Computed values

MgRh2S4 in Fd-3m | Boltzmann equation in r2SCAN | off-diagonal share of the lattice thermal conductivity at 300 K from r2SCAN Boltzmann transport: 1.00 % | r2SCAN Boltzmann-transport lattice thermal conductivity anisotropy (highest/lowest direction) at 300 K: 1.00 | lowest directional κL at 300 K (r2SCAN, phonon BTE): 24.26 W/(m K) | average frequency-normalised phonon linewidth at 300 K (Boltzmann transport, r2SCAN): 0.40 % | average lattice thermal conductivity at 300 K (r2SCAN): 24.3 W/(m K)
AuOZr3 in Cmcm | Boltzmann equation in r2SCAN | off-diagonal share of the lattice thermal conductivity at 300 K from r2SCAN Boltzmann transport: 3.67 % | mean relative phonon linewidth at 300 K (r2SCAN): 2.1 %
wurtz-stannite CdLi2S4Sn | Boltzmann equation in r2SCAN+rVV10 | off-diagonal share of the lattice thermal conductivity at 300 K from r2SCAN Boltzmann transport: 2.05 % | κ_lat anisotropy (most conductive over least conductive direction) at T = 300 K in r2SCAN with a dispersion correction: 2.38 | vdW-corrected r2SCAN phonon thermal conductivity κph in the direction of poorest heat conduction at 300 K: 3.13 W/(m K) | mean relative phonon linewidth at 300 K (dispersion-corrected r2SCAN): 1.3 % | lattice thermal conductivity (κxx + κyy + κzz)/3 at 300 K (r2SCAN, BTE): 5.31 W/(m K)
calcite-type InBO3 in R-3c | Boltzmann equation in r2SCAN | off-diagonal share of the lattice thermal conductivity at 300 K from r2SCAN Boltzmann transport: 1.69 % | lattice thermal conductivity anisotropy κ_max/κ_min at 300 K (r2SCAN): 1.01 | lattice thermal conductivity along the least conductive direction at 300 K (r2SCAN): 16.51 W/(m K) | mean relative phonon linewidth at 300 K (r2SCAN): 1.1 % | lattice thermal conductivity (κxx + κyy + κzz)/3 at 300 K (r2SCAN, BTE): 16.65 W/(m K)
CdMgTe4Zn2 in I-42m | Boltzmann equation in r2SCAN+rVV10 | off-diagonal share of the lattice thermal conductivity at 300 K from r2SCAN Boltzmann transport: 1.43 % | r2SCAN Boltzmann-transport lattice thermal conductivity anisotropy (highest/lowest direction) at 300 K: 1.13 | lowest directional κL at 300 K (r2SCAN, phonon BTE): 5.77 W/(m K) | average frequency-normalised phonon linewidth at 300 K (Boltzmann transport, r2SCAN): 1.15 % | lattice thermal conductivity (κxx + κyy + κzz)/3 at 300 K (r2SCAN, BTE): 6.25 W/(m K)
B6Ra in Pm-3m | Boltzmann equation in r2SCAN | off-diagonal share of the lattice thermal conductivity at 300 K from r2SCAN Boltzmann transport: 0.34 % | r2SCAN Boltzmann-transport lattice thermal conductivity anisotropy (highest/lowest direction) at 300 K: 1.00 | lowest directional κL at 300 K (r2SCAN, phonon BTE): 46.64 W/(m K) | average frequency-normalised phonon linewidth at 300 K (Boltzmann transport, r2SCAN): 0.33 % | average lattice thermal conductivity at 300 K (r2SCAN): 46.6 W/(m K)
In2Mg2S4Se in P-3m1 | Boltzmann equation in r2SCAN+rVV10 | off-diagonal share of the lattice thermal conductivity at 300 K from r2SCAN Boltzmann transport: 2.45 % | r2SCAN Boltzmann-transport lattice thermal conductivity anisotropy (highest/lowest direction) at 300 K: 5.64 | lowest directional κL at 300 K (r2SCAN, phonon BTE): 1.60 W/(m K) | average frequency-normalised phonon linewidth at 300 K (Boltzmann transport, r2SCAN): 2.27 % | average κ_lat (r2SCAN+vdW, 300 K): 6.55 W/(m K)
HfO6Si2 in C2/c | Boltzmann equation in r2SCAN | off-diagonal share of the lattice thermal conductivity at 300 K from r2SCAN Boltzmann transport: 2.73 % | lattice thermal conductivity anisotropy κ_max/κ_min at 300 K (r2SCAN): 1.54 | lattice thermal conductivity along the least conductive direction at 300 K (r2SCAN): 8.86 W/(m K) | mean relative phonon linewidth at 300 K (r2SCAN): 1.1 % | lattice thermal conductivity (κxx + κyy + κzz)/3 at 300 K (r2SCAN, BTE): 10.75 W/(m K)